Calculated properties

diffusion of the Al vacancy along the Σ9 (221)[1-10] symmetric tilt grain boundary in CsCl-type RuAl by RPBE (remark: not checked against measurements; not relaxed in its magnetic state) => defect segregation energy, E_seg, from the RuAl bulk to the boundary (negative for attraction) -1.14 eV